{"formula": "CsFeO2", "sg": "Fd-3m", "xc": "r2SCAN", "mean spins with what they induce (Fe) [μB]": 4.51}
{"formula": "Tl2Lu3Cu5S8", "sg": "Cm", "xc": "r2SCAN", "volume [Å³/atom]": 19.6}
{"formula": "HgFe2Cl8", "sg": "C2/m", "xc": "r2SCAN+U+rVV10", "energy above hull [meV/atom]": 71, "density [g/cm³]": 3.37, "formation energy with spin-orbit coupling [eV/atom]": -0.902}
{"formula": "YScSi4CN6", "sg": "P6_3mc", "xc": "r2SCAN", "hole mass (in the ab plane) [m_e]": 0.54, "hole mass (along c) [m_e]": 4.0}
{"formula": "Ta2VRh9", "sg": "P4/mmm", "xc": "r2SCAN", "states at the Fermi level [per eV per atom]": 0.48}
{"formula": "Pd2Te3", "sg": "Cmcm", "xc": "r2SCAN+rVV10", "electron mass (along b) [m_e]": 0.31, "electron mass (along c) [m_e]": 0.55, "electron mass (along a) [m_e]": 0.65}
{"formula": "Zn4SeS3", "sg": "R3m", "xc": "r2SCAN", "shear modulus [GPa]": 34.1, "Young's modulus [GPa]": 88.9, "Poisson ratio": 0.30, "density [g/cm³]": 4.46, "hydrostatic bulk modulus [GPa]": 74.7, "universal anisotropy index": 0.88}
{"formula": "ordered Ti2Ga0.5Al0.5", "sg": "C2/m", "xc": "r2SCAN", "mean Bader basin volume (Ti) [Å³]": 14.1, "mean Bader basin volume (Ga) [Å³]": 21.4, "mean Bader basin volume (Al) [Å³]": 19.7}
{"formula": "CoNiPt2", "sg": "Pmmm", "xc": "r2SCAN", "plasma frequency [eV]": 6.43, "rms Fermi velocity [×10⁵ m/s]": 4.87, "resistivity times mean free path [×10⁻¹⁶ Ω m²]": 7.31, "lowest plasma frequency [eV]": 5.62, "highest plasma frequency [eV]": 7.17, "resistivity times mean free path along best axis [×10⁻¹⁶ Ω m²]": 5.59}
{"formula": "CaMg2Al9", "sg": "R-3m", "xc": "r2SCAN", "shear modulus [GPa]": 28.0, "Young's modulus [GPa]": 73.8, "Poisson ratio": 0.32, "density [g/cm³]": 2.42, "hydrostatic bulk modulus [GPa]": 67.6, "universal anisotropy index": 0.15}
{"formula": "La5Bi4As", "sg": "I4/mmm", "xc": "HSE06", "calculated band gap with spin-orbit coupling [eV]": 0.00}
{"formula": "Cs2K3PuO6", "sg": "C2/m", "xc": "r2SCAN+U", "net moment [μB/atom]": 0.08}